Crystal  Symmetry  Functional  Result
LiAgSnF6  Pc  DFT-r2SCAN  magnetic moment per atom 0.00 μ_B/atom
LiNb2N4  Pmm2  DFT-r2SCAN  maximum on-site magnetic moment 0.45 μ_B; magnetization 0.12 T; abs(P(EF)) 100 %; ferromagnetic stabilization energy relative to the lowest competing magnetic order 4.2 meV per magnetic atom